Simulation summary

crystal; symmetry; case; theory; result
MgSnSb2; I-42d; (110) surface, ending in MgSnSb2 over MgSnSb2; r²SCAN+rVV10; "outer atoms move out from slab middle (Mg) -0.51 Å; outer atoms move out from slab middle (Sn) -0.54 Å"
TaNb4; I4/m; (110) surface, ending in Nb over Nb and Ta; DFT-r2SCAN; outer atoms move out from slab middle (Nb) -0.21 Å
Pt6Si5(001) surface; P2_1/m; outermost layer Pt, subsurface PtSi; DFT-r2SCAN; outer atoms move out from slab middle (Pt) -0.22 Å
Bi2OS2(101) surface; P4/nmm; outermost layer BiS, subsurface O; r²SCAN+rVV10; "outer atoms move out from slab middle (Bi) -0.30 Å; outer atoms move out from slab middle (S) -0.10 Å"
Sc4AsS2(001) surface; Cmcm; outermost layer half a layer of ScAs, subsurface Sc; DFT-r2SCAN; "outer atoms move out from slab middle (Sc) -0.06 Å; outer atoms move out from slab middle (As) -0.38 Å"
La2MgPd2; P4/mbm; (110) surface, ending in half a plane of Mg over La; DFT-r2SCAN; outer atoms move out from slab middle (Mg) -0.21 Å
MoV2O8(201) surface; C2/m; outermost layer half a layer of MoO, subsurface O; DFT-r2SCAN; "outer atoms move out from slab middle (Mo) 0.13 Å; outer atoms move out from slab middle (O) 0.71 Å"
Pd2Ta(110) surface; Immm; outermost layer Pd2Ta, subsurface Pd2Ta; DFT-r2SCAN; "outer atoms move out from slab middle (Pd) -0.01 Å; outer atoms move out from slab middle (Ta) -0.07 Å"
IrGd6O12(0001) surface; R-3; outermost layer 3 O, subsurface 3 O and 3 Gd; DFT-r2SCAN; outer atoms move out from slab middle (O) -0.14 Å
ZnZr5Sb3(0001) surface; P6_3/mcm; outermost layer half a layer of Zr2Zn, subsurface Zr3Sb3; DFT-r2SCAN; "outer atoms move out from slab middle (Zr) -0.20 Å; outer atoms move out from slab middle (Zn) -0.01 Å"
InF2; C2/c; (11-1) surface, ending in half a plane of In over F; DFT-r2SCAN; outer atoms move out from slab middle (In) -0.01 Å
Mo2C (dimolybdenum carbide); Pnnm; (100) slab, outermost layer half a layer of C, subsurface 2 Mo; DFT-r2SCAN; outer atoms move out from slab middle (C) -0.30 Å
Ag2PbO2 (silver plumbite); C2/c; (31-2) slab, outermost layer half a layer of Ag, subsurface O; DFT-r2SCAN; outer atoms move out from slab middle (Ag) -0.64 Å
Ga2GeS(001) surface; I-42d; outermost layer half a layer of Ga, subsurface GeS; DFT-r2SCAN; outer atoms move out from slab middle (Ga) -1.15 Å
TiGeSi(11-1) surface; C2/c; outermost layer Ge, subsurface Si; DFT-r2SCAN; outer atoms move out from slab middle (Ge) -0.24 Å
RhAlO3(10-10) surface; P6_3/mmc; outermost layer AlO2, subsurface Rh2O2; DFT-r2SCAN; "outer atoms move out from slab middle (Al) -0.23 Å; outer atoms move out from slab middle (O) 0.04 Å"
C15 Co2Nb(110) surface; -; outermost layer half a layer of Co, subsurface NbCo; DFT-r2SCAN; outer atoms move out from slab middle (Co) -0.15 Å
α-molybdenum monoboride(101) surface; -; outermost layer Mo, subsurface B and Mo; DFT-r2SCAN; outer atoms move out from slab middle (Mo) -0.17 Å
orthorhombic chromium monoboride(001) surface; -; outermost layer CrB, subsurface CrB; DFT-r2SCAN; "outer atoms move out from slab middle (B) -0.01 Å; outer atoms move out from slab middle (Cr) 0.05 Å"
SrCoGa4; Pmma; (101) surface, ending in half a plane of Ga over Sr; DFT-r2SCAN; outer atoms move out from slab middle (Ga) -0.07 Å
Ni2CuZn3; P4/mmm; (100) surface, ending in half a plane of Ni2Cu over 3 Zn; DFT-r2SCAN; "outer atoms move out from slab middle (Ni) -0.30 Å; outer atoms move out from slab middle (Cu) -0.30 Å"
Sc5NiZn4; P4/mmm; (105) surface, ending in Sc5NiZn4 over Sc5NiZn4; DFT-r2SCAN; "outer atoms move out from slab middle (Zn) -0.04 Å; outer atoms move out from slab middle (Ni) -0.40 Å"
Ca3GeN3; R-3; (10-11) surface, ending in Ca over N; DFT-r2SCAN; outer atoms move out from slab middle (Ca) -0.15 Å
WO3; P21/c; (102) surface, ending in O over O and W; DFT-r2SCAN; outer atoms move out from slab middle (O) 0.56 Å
Ga2Ca2O5(010) surface; Ima2; outermost layer half a layer of O, subsurface O; DFT-r2SCAN; outer atoms move out from slab middle (O) -0.32 Å
Hf5CN4(10-11) surface; R-3m; outermost layer half a layer of Hf, subsurface N, Hf, N, Hf and C; DFT-r2SCAN; outer atoms move out from slab middle (Hf) -0.23 Å
InBa2O3F(102) surface; P4/nmm; outermost layer O, subsurface In (out of InO), half a layer of Ba, O, O (out of InO) and F; DFT-r2SCAN; outer atoms move out from slab middle (O) 0.07 Å
Ba3O2S; P-3m1; (10-11) surface, ending in half a plane of Ba over O, Ba and S; DFT-r2SCAN; outer atoms move out from slab middle (Ba) -0.31 Å
BaTe2O6(010) surface; Cmcm; outermost layer Ba, subsurface O and 4 O; DFT-r2SCAN; outer atoms move out from slab middle (Ba) -0.45 Å
CuInS2 (copper indium sulfide); Pna2_1; (010) slab, outermost layer S, subsurface CuIn; DFT-r2SCAN; outer atoms move out from slab middle (S) -0.09 Å
C3H12Li2N6O7S(11-1) surface; C2/c; outermost layer H3O, subsurface Li; r²SCAN+rVV10; outer atoms move out from slab middle (O) -0.04 Å
epsilon-tricobalt nitride(0001) surface; -; outermost layer half a layer of N, subsurface 3 Co; DFT-r2SCAN; outer atoms move out from slab middle (N) -0.17 Å